Calculated properties

Compound & Case & Method & Remark & Result \\
\hline
nickel at the coincidence-lattice interface between the (111) face of Rh and the (001) face of TiN & areal solute density 1/1.00 nm⁻², commensurate 16:11 surface cells, θ = 4.3°, ε(TiN) = 2.4%, -0.8% & r²SCAN & not checked against measurements; an idealized interface, with no sites tried inside the TiN; the host has moments that may be an artifact & free-surface segregation energy from a substitutional site in bulk Rh (negative if bound) (solute on the TiN fracture surface) 1.95 eV \\
Mn at the coincidence interface of Rh(111) with two sheets of graphene & one solute atom per 0.81 nm², matched at 13:16 surface cells, rotated by 13.9°, graphene strained by -1.6% and -1.6% & r2SCAN+rVV10 & not checked against measurements; an idealized interface, with no sites tried inside the graphene; the host has moments that may be an artifact & free-surface segregation energy from a substitutional site in bulk Rh (negative if bound) (solute on the Rh fracture surface) -0.31 eV \\
interfacial Co in the Rh(111)/N-TaN(0001) coincidence interface (N-terminated TaN, WC structure type) & areal solute density 1/1.00 nm⁻², commensurate 16:13 surface cells, θ = 13.9°, ε(TaN) = 1.5%, 1.5% & r²SCAN & not checked against measurements; an idealized interface, with no sites tried inside the TaN; the host has moments that may be an artifact; the fracture surfaces are metastable & free-surface segregation energy from a substitutional site in bulk Rh (negative if bound) (solute on the TaN fracture surface) -0.25 eV \\
Pd at the Rh Σ3 (112)[1-10] symmetric tilt GB (fcc) & area per solute atom of 0.71 nm² & r²SCAN & not checked against measurements & free-surface segregation energy from a substitutional site in bulk Rh (negative if bound) (solute left where the cleavage finds it) -0.33 eV \\